wolframite-type FeVO4 [P2/c], (001) facet, d_slab = 9.5 Å; PBEsol (remark: not the ground state); largest on-site spin moment: 3.662 Bohr magnetons
ScNbB3 [Cmcm], (001) facet, d_slab = 7.8 Å; r2SCAN; work function: 3.79 eV
CaV2O6 [C2/c], (110) facet, d_slab = 14.0 Å; HSE06; EA: 3.27 eV
Ga14PbAl10N25 [P1]; LDA; largest on-site spin moment: 0.125 Bohr magnetons
Hf2TiNi [P4/mmm], (110) surface, 8.8 Å film; SG4; work function: 3.77 eV
L12 Fe3Ge; PBEsol+DMFT; largest persistent d-electron local moment in the paramagnet: 1.515 Bohr magnetons; largest instantaneous d-shell magnetic moment: 2.180 Bohr magnetons; quasi-particle mass in units of the bare band mass: 3.903
Au2FeCoF12 [P-1]; LDA+U (remark: doubtful: it includes the strain energy of another functional's geometry); energy relative to the composition-weighted average of AuCoF6 and AuFeF6 in their P-1 forms: 1.057 meV atom⁻¹
4H(b)-TaSe2, Au_Ta (site 1 of 2), 25% Au doping; HSE06+D3(BJ); near-Fermi-level density of states (DOS, window half-width ≈ 0.4 eV): 0.512 states/eV per atom
MgHgZnS3 [P3m1], Sb substituting for Hg (site 2 of 2), 1 in 6; r2SCAN (remark: doubtful: the moment doesn't fit the electron count, so bands are partly filled on this k-mesh); net magnetic moment of the simulation cell (spin only): 0.778 Bohr magnetons; largest on-site spin moment: 0.085 Bohr magnetons
Ni5Al [P-62m]; LDA; near-Fermi-level density of states (DOS, window half-width ≈ 0.2 eV): 1.494 states/eV per atom; spin polarisation of the electronic states near the Fermi level: -27.53 %; largest on-site spin moment: 0.156 Bohr magnetons
ordered WTe0.75S1.25 [Cm]; rVV10; ΔE_f: -0.53 eV per atom
ScPt4Al3 [R-3m], V_Sc^0, relative to the pure elements, supercell of 32 atoms; r2SCAN+SOC (remark: doubtful: it includes the strain energy of another functional's geometry); formation energy: 4.16 eV
Ba3TiFe2O9 [P-3m1], neutral Fe vacancy, 30-atom cell; PBE0 (remark: doubtful); calculated largest energy gap near the Fermi level: 0.397 eV; calculated energy gap between occupied and unoccupied states: 0.000 eV
ZrRhSb [F-43m]; r2SCAN; Hill shear modulus: 69.21 GPa; VRH Young's modulus: 179.8 GPa; elastic constant C11: 237.2 GPa; elastic constant C12: 104.7 GPa; elastic constant C44: 71.24 GPa; Poisson's ratio (Hill): 0.299
NaMn3O6 [C2/m], (010) facet, d_slab = 12.6 Å; r2SCAN; average nearest-neighbor distance: 1.931 Å; slab thickness between the outermost nuclei: 11.21 Å; smallest interatomic separation: 1.824 Å
Al4PAsSb2 [I-4]; MS0; calculated largest energy gap near the Fermi level: 1.657 eV; calculated energy gap between occupied and unoccupied states: 1.657 eV